{"compound": "aqueous cleavage of the Si-N bond of Si(SiH3)2(NH2)-NHSiH3 (a cluster model of silicon-rich nitride) by acid hydrolysis with H3O⁺", "system": "associative attack at 1 molar etchant, with 3 more water molecules included explicitly", "method": "r²SCAN-D4/SMD//B3LYP-D4", "remark": "this method missed its lab check", "Gibbs free energy of the reactant complex relative to the separated reactants at 25 °C [kJ/mol]": -6.4, "G_rel of the Si–O bond-forming, H-transfer transition state TS1 (25 °C, zero at separated reactants) [kJ/mol]": 4.9, "Gibbs free energy at 25 °C of adduct intermediate Int1 referenced to the infinitely separated reactants [kJ/mol]": 4.9, "free energy at 25 °C of the second activated complex (2 hydrogen transfers) relative to the sum of the individual reactant free energies [kJ/mol]": 12.6, "second-intermediate free energy referenced to the free reactants (adduct, 25 °C) [kJ/mol]": -29.1, "G_rel of the product complex (25 °C, reference: infinitely separated reactants) [kJ/mol]": -30.2}
{"compound": "bulk LaF3", "space_group": "P-3c1", "system": "etch reaction LaF3(s) + 2 CH4(g) → LaF(CH3)2(g) + 2 HF(g)", "method": "ωB97M-V//r²SCAN+rVV10", "remark": "only r2SCAN+rVV10 has a lab check's verdict", "overall reaction energy, normalized per atom removed [eV]": 10.42}
{"compound": "anti-NiAs-type BRh", "method": "LAK", "remark": "not checked against measurements", "combined area of the spin-up and spin-down Fermi surfaces [Å⁻²]": 16.4, "Fermi velocity averaged over the Fermi surface [×10⁵ m/s]": 8.67, "N(E_F) [states/(eV atom)]": 0.125}
{"compound": "a single Ru adatom on W(110) with Ni in a quarter of its top layer", "method": "GGA-PBEsol", "remark": "the same calculation in r2SCAN+rVV10 missed its lab check on metal adatoms; the added element's arrangement is assumed", "E_b of the adatom relative to the free atom (negative = bound) [eV]": -7.569}
{"compound": "oxygen vacancy in amorphous InGaZnO4 (cooling rate 270 K/ps)", "system": "structure 3, 168 atoms per cell", "method": "r²SCAN + transition-state theory", "remark": "a learned potential made the glass; not checked against measurements; corrected for the glass's own relaxation", "log10 of the defect diffusion coefficient in cm²/s for charge state +2 at 100 °C": -20.4, "log10 of the defect diffusion coefficient in cm²/s for charge state +2 at 200 °C": -16.5, "log10 of the defect diffusion coefficient in cm²/s for charge state +2 at 300 °C": -13.9, "log10 of the defect diffusion coefficient in cm²/s for charge state +2 at 400 °C": -12.2}
{"compound": "single gas-phase pair of neutral Ge and Kr atoms", "system": "zero of energy at infinitely separated atoms, lowest electronic state obtained", "method": "scalar-relativistic ωB97M-V", "remark": "not checked against measurements", "pair potential V(r) at r = 0.25 Å [eV]": 11649.2, "pair potential V(r) at r = 0.3 Å [eV]": 7512.8, "pair potential V(r) at r = 0.35 Å [eV]": 5020.9, "pair potential V(r) at r = 0.4 Å [eV]": 3514.1, "pair potential V(r) at r = 0.45 Å [eV]": 2509.5, "pair potential V(r) at r = 0.5 Å [eV]": 1834.4}
{"compound": "clean stepped Si(001)-2×1 with rebonded SB steps", "system": "reaction GeH4(g) → GeH3* + H* (dissociative adsorption) at two neighbouring rebonded atoms at a step's foot (bare Si and bare Si), 4.73 nm² surface cell", "method": "RPBE//r²SCAN+rVV10", "remark": "not checked against measurements; other bonds change too; the steps were kept buckled, though a level form with spins is lower in some methods", "binding energy before reaction (negative if bound) [eV]": -0.02}
{"compound": "beta-Ga2O3", "space_group": "No. 12", "system": "interstitial Pt diffusion, path: the lowest for long-range travel along one line, charge 0", "method": "HSE", "remark": "not checked against measurements", "minimum eigenvalue of ΔP_ij = P_ij(saddle) − ⟨P_ij(ground state)⟩, averaged over orientations, P being the elastic dipole tensor (positive for expansion) [eV]": -1.1, "intermediate principal value of the saddle-point elastic dipole tensor relative to the orientation-averaged ground state (positive = expansive) [eV]": 2.0, "largest principal value of the saddle-point elastic dipole tensor relative to the orientationally averaged ground-state dipole tensor (positive for lattice expansion) [eV]": 7.3}
{"compound": "amorphous SiO2 with 4.1 OH per nm²", "system": "hexamethyldisilazane adsorbed, 1.45 nm² cell", "method": "r²SCAN+rVV10", "remark": "not checked against measurements; one patch of a glass that a learned potential made; the reference surface relaxed to a lower form; the slab has a lower form", "adsorption energy for molecular (undissociated) adsorption, negative if favourable [eV]": -1.11}
{"compound": "amorphous Si3N4 with 4.3 F and 4.3 NH per nm²", "system": "reaction RuO4 → RuO3* + O* (with further changes of bonds, opening one of the surface's Si-N bonds), 1.16 nm² cell, gas at 10 Pa", "method": "transition-state theory on rev-vdW-DF2//r²SCAN+rVV10", "remark": "this method missed its lab check on sticking probabilities; a higher saddle may lie on the way; an unconfirmed saddle; an upper limit; its edge-sharing tetrahedra may be unusually reactive; one patch of a glass that a learned potential made; other bonds change too; the slab has a lower form; with estimated vibrations", "log10 of the net rate per site in s⁻¹ at 150 °C, for this reaction in the absence of competing ones": -7.3, "log10 of the net rate per site in s⁻¹ at 250 °C, for this reaction in the absence of competing ones": -6.0, "log10 of the net rate per site in s⁻¹ at 350 °C, for this reaction in the absence of competing ones": -5.7, "log10 of the net rate per site in s⁻¹ at 450 °C, for this reaction in the absence of competing ones": -6.6}
{"compound": "gas-phase electron-impact dissociative ionization SiH2(C2H4) + e⁻ → H⁺ + SiH(C2H4) + 2e⁻", "method": "ωB97M-V//ωB97X-D3(BJ)", "remark": "not checked against measurements", "thermodynamic energy threshold E_thr at 0 K [eV]": 17.39}
{"compound": "GaN", "system": "N self-interstitial, net spin moment: 2 μB for charge +1, 1 μB for charge 0", "method": "r²SCAN", "remark": "from an extrapolated curve; such barriers missed their lab check, and real ones can be far lower", "classical barrier to electron trapping by the defect in charge state +1, from configuration-coordinate curves [eV]": 0.00, "classical hole capture barrier at charge 0 from the configuration coordinate diagram [eV]": 0.08}
{"compound": "NiSi", "space_group": "No. 62", "system": "isostructural with MnP, axes chosen so that b < a < c, pulled parallel to [011], only the axial stress nonzero", "method": "GGA-PBEsol", "remark": "not well converged with the k-mesh, so an early peak may not be real", "true axial stress σ_t under 8.8% tensile strain [GPa]": 9.88, "true axial stress σ_t under 9.4% tensile strain [GPa]": 9.79, "true axial stress σ_t under 10% tensile strain [GPa]": 9.53}
{"compound": "amorphous HfO2 bearing 6.7 OH groups per square nanometer", "system": "I atom (bonded to Hf of the surface; accepting an H bond from O) of reacted HI (split into I (on Hf) and H (on O)), coverage 0.84 × 10¹⁴ cm⁻²", "method": "PBEsol ΔSCF on r²SCAN+rVV10 geometries", "remark": "its lab check passed, but had no case like this; one small patch, and a learned potential made the glass; other products may be lower", "I 3d5/2 XPS peak position on a binding-energy scale zeroed at the adsorbate-free surface's vacuum level and calibrated with one measured line [eV]": 622.95}
{"compound": "wurtzite-structure GaN with 16.7% of its cation sites occupied by Gd", "system": "(0001)-oriented film at -2% biaxial strain, single Ga40Gd8N48 special quasirandom structure", "method": "r²SCAN+rVV10", "average AIM (Bader) charge of Ga [e]": 1.64, "average AIM (Bader) charge of Gd [e]": 1.89, "average AIM (Bader) charge of N [e]": -1.68}
{"compound": "clean Mo(110) surface", "system": "MoO2Cl2 adsorbed on a full inhibitor layer of C6H6 (bound by C6H6 → C6H5* + ½ H2; 2.6 per nm²), less one molecule per cell,, in-plane cell area 1.54 nm², pressure of the gas 10 Pa", "method": "transition-state theory on optB88-vdW//r²SCAN+rVV10", "remark": "not checked against measurements; with estimated vibrations", "log10 of the equilibrium fractional coverage by the intact molecule at 400 °C, ignoring reactions": 0.0}
{"compound": "gas-phase reaction TeHCl → TeCl + H", "method": "ωB97M-V//PBE0-D3(BJ)", "remark": "spin-orbit coupling is treated only roughly", "BDE_298 [kJ/mol]": 250.9, "Gibbs energy change on reaction at 298 K and 1 bar [kJ/mol]": 223, "Gibbs energy change on reaction at 500 K and 1 bar [kJ/mol]": 203, "Gibbs energy change on reaction at 700 K and 1 bar [kJ/mol]": 182}
{"compound": "Gd-doped polar orthorhombic Hf0.5Zr0.5O2 (Pca2₁) with Gd on 6.25% of cation sites and charge-compensating vacancies on 1.56% of O sites", "system": "(001)-oriented film at +1% biaxial strain, single Hf15Zr15Gd2O63 special quasirandom structure", "method": "GGA-PBEsol", "remark": "not checked against measurements", "mean strain-clamped static permittivity, electronic plus ionic": 25.5, "κ along the surface normal of the film (static, fixed strain)": 26.5, "mean electronic dielectric constant": 5.25, "ε_11^S (static, a = long axis)": 22.0, "static dielectric constant along b at fixed strain": 27.9, "polar-axis (c) static dielectric constant, strain-clamped": 26.5}
{"compound": "amorphous InGaZnO_x (In/Ga/Zn molar ratio 2/1/2)", "system": "O atom (bonded to 2 In and 1 Ga; 2.77 Å from the defect) at interstitial H (charge -1; as a hydroxyl; nearest metals In at 2.6 Å, In at 2.6 Å, Zn at 2.7 Å, Zn at 2.8 Å and Zn at 3.0 Å)", "method": "r²SCAN", "remark": "not checked against measurements; a learned potential made the glass; it may ionize in a larger cell; metals trap two of the electrons, and in HSE06 such forms are almost never as stable as charge +1; includes a lasting rearrangement of the glass; without the cell's charged background, about 0.2 eV higher per unit of positive charge; with the core hole its sign may differ", "initial-state O 1s core-level shift (CLS) from the mean O binding energy in the defect-free film [eV]": -0.41, "O 1s BE shift (initial state only, same atom, defective minus pristine) [eV]": 0.09}
{"compound": "Al(NMe2)3 adsorbed on Ru(0001), with a quarter layer of O in hcp hollows (2×2)", "system": "associative (non-dissociative) adsorption at 0.99 nm⁻²", "method": "vdW-DF2", "remark": "not checked against measurements; counts from the monomer, though the vapour can be largely dimers", "adsorption energy, defined as E(adsorbate/surface) − E(surface) − E(free adsorbate) [eV]": -2.24}
{"compound": "interstitial Cl atom beneath the RuAl(100) surface with Al termination", "system": "1.4 Cl nm⁻², minimum-energy subsurface site no deeper than 2.15 Å", "method": "rev-vdW-DF2", "remark": "a host atom moved far off its site", "max. host atom displacement [Å]": 1.46, "strain energy in the host matrix [eV]": 3.63}
{"compound": "the reaction SiFI* → SiI* + F* on Si-terminated C49-TiSi2(021) (axes a < c < b)", "method": "r²SCAN+rVV10//rev-vdW-DF2", "remark": "the same calculation in rev-vdW-DF2 missed its lab check", "activation energy from the adsorbed reactant [eV]": 0.92}
{"compound": "Rh(211) slab with a C2H4 adsorbate layer", "system": "surface cell area 1.07 nm²", "method": "rev-vdW-DF2", "remark": "a forced packing, past saturation", "average binding energy per adsorbate at 7.5 per nm², with negative meaning bound [eV]": -0.80}
{"compound": "gas-phase dissociation GaMe2(NCO) → GaMe2 + NCO", "method": "B2GP-PLYP-D3(BJ)//ωB97X-D3(BJ)", "remark": "not checked against measurements", "bond dissociation energy at 0 K [eV]": 4.84}
{"compound": "amorphous InGaZnO_x (In/Ga/Zn molar ratio 4/2/3)", "system": "O atom (neighbours Zn at 1.87 Å (which has 4 O), In at 2.04 Å (5 O), In at 2.12 Å (5 O)), defect-free quenched configuration #6", "method": "r²SCAN ΔSCF", "remark": "not checked against measurements; a learned potential made the glass", "XPS chemical shift ΔE_b of the O 1s level relative to its mean in the defect-free film [eV]": -0.36}
{"compound": "Ti substituting for one Co atom at a depth of 3.0 Å in Co/Si-terminated CoSi(100)", "method": "rev-vdW-DF2", "remark": "this method missed its lab check on pure metals", "seg. energy (ref. like site at depth 4.3 Å, negative favors this site) [eV]": -0.55}
{"compound": "SiH3SiHSiH3/PtSi(011), Si-terminated, axes b < a < c", "method": "r²SCAN+rVV10//rev-vdW-DF2", "remark": "the same calculation in rev-vdW-DF2 missed its lab check", "formation energy w.r.t. SiH4(g) + H2(g) [eV]": -1.28}
{"compound": "the reaction SiF* + H* → HF* + Si* on Si-terminated NiSi2(111)", "method": "rev-vdW-DF2", "remark": "not checked against measurements", "reaction energy for separately adsorbed reactants and products [eV]": 1.00}
{"compound": "a Si vacancy near the interface of Si4O5N2 on Si(001)", "system": "8.9 Å into the Si from interface 2, at a site bonded to 4 Si", "method": "TASK", "remark": "one site in one model; one charge is only metastable; a nearby site is lower; a lower state of another sort isn't counted; a broken-symmetry spin state; the same calculation in HSE06 missed its lab check", "Fermi energy relative to the Si VBM at which charge states +1 and 0 are equally stable [eV]": -0.20}
{"compound": "the reaction Si3H8* + Cl* → SiH3SiH2SiH2* + HCl* on Si-terminated MnP-type RhSi(011) (axes b < a < c)", "method": "RPBE//rev-vdW-DF2", "remark": "not checked against measurements", "reaction energy for separately adsorbed reactants and products [eV]": 0.26}
{"compound": "SF5⁻ + Cl dissociation channel of electron attachment to an isolated SF5Cl molecule", "method": "B2GP-PLYP-D3(BJ)//ωB97X-D3(BJ)", "remark": "not checked against measurements", "thermodynamic energy threshold E_thr at 0 K [eV]": -1.70}
{"compound": "a-Ga-Zn-O (cation ratio Ga:Zn = 1:2)", "system": "O atom (bonded to 3 Zn; 2.86 Å from the defect) at interstitial H (charge -1; as H on metal; nearest metals Zn at 1.7 Å, Zn at 1.7 Å, Zn at 2.8 Å, Ga at 2.8 Å and Zn at 3.1 Å)", "method": "HSE06 on r²SCAN geometries", "remark": "such values missed their lab check; a learned potential made the glass; usually not the lowest form at this charge", "C_Q(¹⁷O) [MHz]": 5.13}